DFT results

## gaseous Ru(C6H6)(chd)⁻, doublet, anion of: (benzene)(1,3-cyclohexadiene)ruthenium
ωB97X-D3(BJ) results
remark: more diffuse functions might bind the anion more; the ion is at best metastable
Hirshfeld partial charge on ruthenium: 0.35 e
Hirshfeld charge on the benzene ligand: -0.67 e
Hirshfeld charge on the 1,3-cyclohexadiene ligand: -0.68 e
Hirshfeld spin population on the Ru atom: 0.15
Hirshfeld spin population on the benzene ligand: 0.79
Hirshfeld spin population on the 1,3-cyclohexadiene ligand: 0.06